First-principles data

LDA predicts that Sr6Pt2Pd (P-31m) has a D(E) averaged from about 0.2 eV below to about 0.2 eV above E_F of 0.492 states/eV per atom.
r²SCAN gives ZrNbNiSi₂ (C2/m) a D(E) averaged from about 0.2 eV below to about 0.2 eV above E_F of 0.462 states/eV per atom.
r2SCAN+D3(BJ)-ATM+SOC gives W₅RuIr₄ (P4/mmm) a D(E) averaged from about 0.2 eV below to about 0.2 eV above E_F of 0.552 states/eV per atom.
HSE06 predicts that the LaNb₂O₆(110) surface (C2/m) (3.7 Å film) has a D(E) averaged from about 0.2 eV below to about 0.2 eV above E_F of 0.318 states/eV per atom.
HSE06 predicts that a (101) film of EuRu2As2 (about 8 Å thick, with Sb for the outermost As) has a D(E) averaged from about 0.2 eV below to about 0.2 eV above E_F of 0.413 states/eV per atom, a DOS spin polarization near E_F of 37.24 % and a largest atomic spin magnetic moment of 6.984 Bohr magnetons.
r2SCAN+SOC gives AgCu₅Zn₄ (P4/mmm) a D(E) averaged from about 0.2 eV below to about 0.2 eV above E_F of 0.254 states/eV per atom.
PBEsol gives the Pt₂CuGa(100) surface (I4/mmm) (7.9 Å film) a D(E) averaged from about 0.2 eV below to about 0.2 eV above E_F of 0.419 states/eV per atom.
PBEsol predicts that the PdAl₃(100) surface (Pnma) (6.7 Å film) has a D(E) averaged from about 0.2 eV below to about 0.2 eV above E_F of 0.211 states/eV per atom.
BEEF-vdW gives a (100) thin film of HfTaSi (about 11 Å thick (on the ordered crystal's own axes), with Nb for the outermost Ta) a D(E) averaged from about 0.2 eV below to about 0.2 eV above E_F of 0.745 states/eV per atom.
HISS gives a sheet of TaPt2S3Se3 (Cm) (1 layer) a D(E) averaged from about 0.2 eV below to about 0.2 eV above E_F of 0.283 states/eV per atom.
BEEF-vdW predicts that LaTaGe (P4/nmm) has a D(E) averaged from about 0.2 eV below to about 0.2 eV above E_F of 0.763 states/eV per atom.
r²SCAN predicts that the NbV₂(101̄0) surface (P6₃/mmc) (8.7 Å film) has a D(E) averaged from about 0.2 eV below to about 0.2 eV above E_F of 1.128 states/eV per atom.